First-principles data

rev-vdW-DF2 predicts that W<sub>2</sub>Se<sub>3</sub>Te (#156) (-1% uniaxial strain along [11-20]) has a calculated band gap of 0.83 eV.

PBE+D3(BJ) predicts that VCl<sub>2</sub>Br<sub>2</sub> (#8) (at 3 GPa) has a volume of 22.5 Å³/atom.

PET-OMAD-S+D3(BJ) (machine-learned potential) predicts that In<sub>2</sub>SeS (#160) has a lowest optical phonon at the zone centre (negative if imaginary) of 53.65 cm⁻¹.

HSEsol gives Bi<sub>2</sub>YAlO<sub>6</sub> (#123) a calculated band gap of 0.70 eV.

PET-MAD-S 1.6 (machine-learned potential) predicts that ZrHfTi<sub>2</sub>Si<sub>4</sub> (#47) has a formation energy of -0.48 eV/atom.

RPBE gives GaBiAl<sub>2</sub>O<sub>6</sub> (#6) (remark: doubtful: it includes the strain energy of another functional's geometry) a formation energy of -1.87 eV/atom.

RPBE gives manganese silicon nitride (#33) a largest spin moment on one atom of 3.701 μB.

revPBE predicts that WTaIrPt (Pmm2) has a density of states within about 0.2 eV of the Fermi level of 0.678 states/eV per atom and a mean Fermi velocity of 4.140 10⁵ m/s.

optB88-vdW predicts that Ti<sub>2</sub>Cr<sub>2</sub>AlN<sub>3</sub> (#186) (-1.5% biaxial strain in the (0001) plane) (remark: doubtful: a reported test of magnetic order or of stability may not show what is said of it) has a spin polarisation near the Fermi level of 22.31 % and a largest spin moment on one atom of 2.234 μB.

DFT (LDA) gives Al<sub>3</sub>BAs<sub>4</sub> (#215) a lowest optical phonon at the zone centre (negative if imaginary) of 102.0 cm⁻¹.

MACE-MPA-0 (machine-learned potential) gives Ge<sub>5</sub>C<sub>3</sub> (#215) a shear modulus (Hill average) of 60.07 GPa, a Young's modulus (Hill average) of 161.9 GPa, an elastic constant C11 of 233.5 GPa, an elastic constant C12 of 149.7 GPa, an elastic constant C44 of 76.45 GPa and a Poisson's ratio (Hill average) of 0.348.

PET-OMat-S (machine-learned potential) gives SnSi<sub>2</sub>Ge<sub>3</sub> (#156) a bulk modulus of 59 GPa.

DFT-HSE06 predicts that MgMnTe<sub>2</sub> (#115) (remark: not the ground state) has a net magnetic moment of 1.25 μB/atom.

optB86b-vdW gives KScN<sub>2</sub>I<sub>2</sub> (#127) (remark: doubtful: it includes the strain energy of another functional's geometry) a formation energy of -1.11 eV/atom.

MACE-MPA-0 (machine-learned potential) gives NbVN<sub>2</sub> (#25) (-1.5% uniaxial strain along [100]) a volume of 9.8 Å³/atom.

DFT-PBEsol predicts that alpha-PbO2-type tin(IV) oxide (#60) (+1% biaxial strain in the (010) plane) has an energy relative to the unstrained cell of 2.034 meV/atom and a mean in-plane stress, positive in tension of 2.985 GPa.

DFT-PBEsol gives InScO<sub>3</sub> (#156) (+2.4% biaxial strain in the (11-20) plane) (remark: doubtful) a hole mass (harmonic mean over directions) of 1.226 m_e.

PET-OMat-S (machine-learned potential) gives GeBiSbTe4 (P2/m) ((100) plane strained biaxially by +1%) a volume of 31.2 Å³/atom.

DFT (LDA) predicts that Ti5TaC6 (C2/m) has a calculated band gap of 0.00 eV.

MACE-MPA-0 (machine-learned potential) gives La<sub>2</sub>GaScO<sub>6</sub> (#123) (at 20 GPa) a volume of 11.6 Å³/atom.

rSCAN gives Zr<sub>2</sub>VRu<sub>3</sub>Si<sub>3</sub> (#38) (remark: doubtful: it includes the strain energy of another functional's geometry) a formation energy of -0.83 eV/atom.

DFT-PBE predicts that distrontium nitride (#166) has a density of states within about 0.2 eV of the Fermi level of 0.326 states/eV per atom and a mean Fermi velocity of 4.593 10⁵ m/s.

DFT-r2SCAN predicts that CrZnTe2 (R-3m) (remark: not the ground state) has a net magnetic moment of 0.93 μB/atom.

SevenNet-0 (machine-learned potential) predicts that Ba2RuSnO6 (P4/mmm) (remark: not the ground state) has a shear modulus (Hill average) of 68.89 GPa, a Young's modulus (Hill average) of 177.1 GPa, an elastic constant C11 of 219.2 GPa, an elastic constant C12 of 89.34 GPa, an elastic constant C13 of 97.74 GPa and an elastic constant C33 of 231.2 GPa.